First-principles data

crystal	space group	method	result
monoclinic SbOCl	#14	Meep, on r²SCAN+rVV10 with the gap of HSE06	extinction ratio of the wire grid at 193 nm 37.7 dB; wire grid polarizer transmission (193 nm) 26 %
cubic AlZrNi$_{2}$	#225	r²SCAN	total magnetic moment per atom 0.00 μB/atom
LiBa3Nb2O5(BO3)2F	Amm2	GGA-PBEsol	total magnetic moment per atom 0.00 μB/atom
monoclinic Cu$_{5}$Li$_{2}$S$_{5}$(31-1)	#5	r²SCAN	surface energy 0.42 J m⁻²
monoclinic K$_{5}$ReC$_{6}$N$_{6}$	#12	r²SCAN+rVV10	scattering efficiency S of the strongest band at Raman shifts from 1800 to 2800 cm⁻¹ 356.0 10⁻⁹ per cm and steradian
ZrSnO4	Cmmm	GGA-PBEsol	total magnetic moment per atom 0.00 μB/atom
Ru2SiO4	Fd-3m	r²SCANh	calculated smallest direct gap 1.32 eV; calculated band-gap energy (incl. SOC) 1.14 eV; mass per unit volume 6.83 g/cm^3; E$_{hull}$ (compound itself excluded from the hull) 467 meV per atom
BrCl4IPr2	Pm	r²SCAN+rVV10	V/N 28.2 Å³/atom